At the PBE+rVV10L level, a neutral O interstitial in rock-salt TiN in Fm-3m (32-atom cell) (remark: doubtful: the k-mesh, or the interpolation on it, may be too coarse) shows a density of states within about 0.4 eV of the Fermi level of 0.415 states/eV per atom.

At the MACE-MPA-0 (machine-learned potential) level, SnGe<sub>4</sub>SiN<sub>8</sub> in C2/m, monoclinic shows a bulk modulus of 196 GPa.